Simulation summary

| crystal | functional | elastic stiffness c44 [GPa] |
|---|---|---|
| wurtzite BeS | SevenNet-0 (machine-learned potential) | 43.87 |